* orthorhombic In₂AlAs₃ (space group Imm2, #44): LAK theoretical direct gap Eg,dir 1.318 eV
* Hf3TiS8 (space group P-4m2): HSE06 hybrid DFT theoretical direct gap Eg,dir 1.220 eV